DFT results

Q: What does r²SCAN give for AuGd4O4N [P-3m1, No. 164]?
A: The formation energy from the elements is -2.8 eV atom⁻¹.